First-principles data

At the r²SCAN+rVV10 shifted to the HSE06 gap level, C13H10ClNO (P-1) shows a refractive index extrapolated to infinite wavelength of 1.85, an electronic contribution to the dielectric constant of 3.44, an optical constant n at 589 nm of 1.92, a long-wavelength refractive-index anisotropy of 0.472, a birefringence Δn at 589 nm of 0.554 and an Abbe number of 17.
At the r²SCAN+rVV10 shifted to the HSE06 gap level, C8H18S2Te (C2/c) shows a refractive index extrapolated to infinite wavelength of 1.85, an electronic contribution to the dielectric constant of 3.41, an optical constant n at 589 nm of 1.91, a long-wavelength refractive-index anisotropy of 0.236, a birefringence Δn at 589 nm of 0.298 and an Abbe number of 19.
At the r²SCAN+rVV10 shifted to the HSE06 gap level, C12H12N2O3S (P-1) shows a refractive index extrapolated to infinite wavelength of 1.80, an electronic contribution to the dielectric constant of 3.25, an optical constant n at 589 nm of 1.88, a long-wavelength refractive-index anisotropy of 0.242, a birefringence Δn at 589 nm of 0.313 and a lowest photon energy with direct absorption coefficient α_dir ≥ 1 μm⁻¹ of 2.46 eV.
At the r²SCAN+rVV10 shifted to the HSE06 gap level, Au1 Cl8 Cu2 Na1 (P2/m) shows a refractive index extrapolated to infinite wavelength of 2.05, an electronic contribution to the dielectric constant of 4.21, an optical constant n at 589 nm of 2.24, a long-wavelength refractive-index anisotropy of 0.374, a birefringence Δn at 589 nm of 0.567 and a lowest photon energy with direct absorption coefficient α_dir ≥ 1 μm⁻¹ of 2.60 eV.
According to r²SCAN+rVV10 shifted to the HSE06 gap, Cs2 Pd3 Po4 (Fmmm) has a refractive index extrapolated to infinite wavelength of 3.45, an electronic contribution to the dielectric constant of 11.9, an optical constant n at 589 nm of 3.14, a long-wavelength refractive-index anisotropy of 0.528, a birefringence Δn at 589 nm of 0.928 and a lowest photon energy with direct absorption coefficient α_dir ≥ 1 μm⁻¹ of 0.85 eV.
At the r²SCAN+rVV10 shifted to the HSE06 gap level, α-BeI2 (Ibam) shows a refractive index extrapolated to infinite wavelength of 1.99, an electronic contribution to the dielectric constant of 3.95, an optical constant n at 589 nm of 2.04, a long-wavelength refractive-index anisotropy of 0.072, a birefringence Δn at 589 nm of 0.079 and an Abbe number of 28. When it is measured, the refractive index is 1.952 (orthorhombic, at 589 nm, least principal value).
According to r²SCAN shifted to the HSE06 gap, Cd1 F8 Sr3 (I4/mmm) has a refractive index extrapolated to infinite wavelength of 1.49, an electronic contribution to the dielectric constant of 2.22, an optical constant n at 589 nm of 1.50, a long-wavelength refractive-index anisotropy of 0.000, a birefringence Δn at 589 nm of 0.000 and an Abbe number of 92.
According to r²SCAN+rVV10 shifted to the HSE06 gap, Cl3 F10 K3 Sn5 (Cmcm) has a refractive index extrapolated to infinite wavelength of 1.85, an electronic contribution to the dielectric constant of 3.41, an optical constant n at 589 nm of 1.91, a long-wavelength refractive-index anisotropy of 0.135, a birefringence Δn at 589 nm of 0.164 and an Abbe number of 20.
At the r²SCAN shifted to the HSE06 gap level, Cr2 Na2 S6 Si1 (C2/m) shows a refractive index extrapolated to infinite wavelength of 2.51, an electronic contribution to the dielectric constant of 6.29, an optical constant n at 589 nm of 2.71, a long-wavelength refractive-index anisotropy of 0.318, a birefringence Δn at 589 nm of 0.444 and an Abbe number of 8.2.
According to r²SCAN shifted to the HSE06 gap, H9 Sr1 Tc1 (P63/mmc) has a refractive index extrapolated to infinite wavelength of 2.00, an electronic contribution to the dielectric constant of 4.00, an optical constant n at 589 nm of 2.05, a long-wavelength refractive-index anisotropy of 0.072, a birefringence Δn at 589 nm of 0.084 and an Abbe number of 28.
At the r²SCAN shifted to the HSE06 gap level, Ag1 O4 S1 (Pnma) shows a refractive index extrapolated to infinite wavelength of 2.43, an electronic contribution to the dielectric constant of 5.89, an optical constant n at 589 nm of 4.07, a long-wavelength refractive-index anisotropy of 0.321, a birefringence Δn at 589 nm of 1.490 and a lowest photon energy with direct absorption coefficient α_dir ≥ 1 μm⁻¹ of 1.81 eV.
According to r²SCAN+rVV10 shifted to the HSE06 gap, Rb2LiCdBr5 (Cmc21) has a refractive index extrapolated to infinite wavelength of 1.76, an electronic contribution to the dielectric constant of 3.10, an optical constant n at 589 nm of 1.80, a long-wavelength refractive-index anisotropy of 0.029, a birefringence Δn at 589 nm of 0.032 and an Abbe number of 31.
According to r²SCAN+rVV10 shifted to the HSE06 gap, ordered Ta0.5Nb0.5S2 (Pm) has a refractive index extrapolated to infinite wavelength of 4.43, an electronic contribution to the dielectric constant of 19.6, an optical constant n at 589 nm of 2.84, a long-wavelength refractive-index anisotropy of 2.181, a birefringence Δn at 589 nm of 0.612 and a lowest photon energy with direct absorption coefficient α_dir ≥ 1 μm⁻¹ of 0.63 eV.
According to r²SCAN shifted to the HSE06 gap, Ag1 F6 Zn1 (R-3) has a refractive index extrapolated to infinite wavelength of 2.45, an electronic contribution to the dielectric constant of 5.99, an optical constant n at 589 nm of 2.48, a long-wavelength refractive-index anisotropy of 0.231, a birefringence Δn at 589 nm of 1.100 and a lowest photon energy with direct absorption coefficient α_dir ≥ 1 μm⁻¹ of 1.67 eV.
At the r²SCAN+rVV10 shifted to the HSE06 gap level, Cs1 Hg1 La1 Te3 (Cmcm) shows a refractive index extrapolated to infinite wavelength of 2.63, an electronic contribution to the dielectric constant of 6.92, an optical constant n at 589 nm of 3.06, a long-wavelength refractive-index anisotropy of 0.194, a birefringence Δn at 589 nm of 0.303 and a lowest photon energy with direct absorption coefficient α_dir ≥ 1 μm⁻¹ of 1.99 eV.
At the r²SCAN+rVV10 shifted to the HSE06 gap level, C16H14Ag2CuN6 (C2/c) shows a refractive index extrapolated to infinite wavelength of 1.73, an electronic contribution to the dielectric constant of 3.01, an optical constant n at 589 nm of 1.77, a long-wavelength refractive-index anisotropy of 0.213, a birefringence Δn at 589 nm of 0.242 and an Abbe number of 26.